Computed values

## α-CaF$_{2}$
AFQMC on cohesion (with the RPA's size correction) results
auxiliary-field QMC cohesive energy E$_{coh}$: 5.45 eV/atom
correlation fraction of the cohesive energy (E$_{coh}$^corr/E$_{coh}$): 23 %
measured: cohesive energy 1548 kJ/mol (enthalpy of atomization)